hexagonal Hf$_{2}$S (dihafnium sulfide) (space group P6$_{3}$/mmc) / r2SCAN+rVV10 / ΔE$_{f}$ -1.20 eV atom⁻¹
Cu$_{2}$O:N ([N] = 10^15.1 cm⁻³, growth temperature 700 °C, anion share 0) / r2SCAN / log10 of the hole concentration in cm⁻³ 19.39
orthorhombic SrCu (space group Pnma) / r2SCAN / magnetic moment per atom 0.00 μ_B/atom
C15 LaIr$_{2}$ / PBE / ΔE$_{f}$ -0.70 eV atom⁻¹
hexagonal ThAuGe (space group P6$_{3}$/mmc) / r2SCAN+rVV10 / magnetic moment per atom 0.00 μ_B/atom
rhombohedral Y$_{2}$GeI$_{2}$ (space group R$\bar{3}$m) / r2SCAN+rVV10 / interlayer sliding barrier 1.21 meV Å⁻²
tetragonal PbZrSi$_{2}$O$_{8}$ (space group I$\bar{4}$m2) / G0W0@r2SCAN / calculated electronic energy gap E$_{g}$ in the G0W0 approximation 3.54 eV
zinc-doped GaSb with a dopant concentration of 10^20 cm⁻³, annealed at 400 °C after growth at 700 °C, an anion share of 0.75 and a hydrogen partial pressure of 10^−1 bar / HSE (33% exact exchange) defect energies in mass action (remark: in holes, at the solubility limit) / log10 doping limit (cm⁻³) 20.53